Computed values

Compound	Space group	System	Theory	Remark	Result
monoclinic Ti2PdNiSi4	Pm, no. 6	-	r²SCAN	-	density of states N(E) averaged over approximately EF ± 0.4 eV 0.398 states/eV per atom
L12 Pt3Sn	Pm-3m	Cr substituting for Sn, 1 in 8	PBEsol+DMFT	-	largest screened d-shell local moment in the paramagnetic phase 4.189 μB; maximum equal-time d-shell moment 4.295 μB
orthorhombic Be8Hf3Zr	Fmmm, no. 69	-	HSE06	-	ΔHf -0.2 eV/atom
trigonal Ba3Sr3AgZn2	P31m, no. 157	Ga_Zn defect, 1 in every 6 substituted	PBEsol	-	a-axis lattice constant 8.636 angstrom; c-axis lattice parameter 5.247 angstrom; mean dopant–neighbour distance over the 9 closest atoms 3.519 angstrom; relative change in mean atomic volume -0.198 %
Zr2Sn	P63/mmc	(10-10) surface, 8.7 Å film	PET-OMat-S (machine-learned potential)	-	surface energy per unit area 1.5 J/m²
trigonal Rh7Co2	P-31m, no. 162	neutral Vac_Rh defect (next to 2 Co and 10 Rh), 27-atom supercell	HSEsol	not the ground state; doubtful: the run may have ended in a false, metastable or unconverged electronic or spin state	density of states N(E) averaged over approximately EF ± 0.4 eV 0.730 states/eV per atom; spin polarisation in the vicinity of the Fermi level -17.92 %; total spin moment per cell 29.88 μB
tetragonal Zr5AlPb2	I4/mcm, no. 140	-	HSEsol	-	calculated bandgap energy 0.0 eV
tetragonal NbCoAl5	P4/mmm, no. 123	Ir_Co defect, 1 in every 4 substituted	optB88-vdW	-	density of states N(E) averaged over approximately EF ± 0.4 eV 0.492 states/eV per atom
hexagonal Sc3Ru3Ge2Si	P-62m, no. 189	(10-10)-oriented surface, thickness t = 6.0 Å	r2SCAN+SOC	doubtful: it includes the strain energy of another functional's geometry	surface energy per unit area 2.1 J/m²
hexagonal Ta2Mn3Si	P63/mmc, no. 194	-	PBEsol	-	a-axis lattice constant 4.804 angstrom; c-axis lattice parameter 7.767 angstrom; density 11.87 g/cm^3; avg. NN distance rNN 2.495 angstrom; closest atom–atom distance 2.332 angstrom
FeCoPd2As2	P-4m2	-	MACE-MPA-0 (machine-learned potential)	-	Hill-averaged shear modulus GH 37.25 GPa; VRH Young's modulus 104.1 GPa; C11 251.0 GPa; C12 141.6 GPa; C13 124.5 GPa; C33 240.5 GPa
tetragonal Zr4ZnGa	P4/mcc, no. 124	-	LDA	-	density of states N(E) averaged over approximately EF ± 0.4 eV 1.174 states/eV per atom